DFT-PBEsol gives La5InSc2O12 (P1) an E_mix (ref. In3ScO6 and La3ScO6, both R-3) of 23.16 meV per atom.
DFT-PBEsol gives La3In3Sc2O12 (R3) an E_mix (ref. In3ScO6 and La3ScO6, both R-3) of 49.07 meV per atom.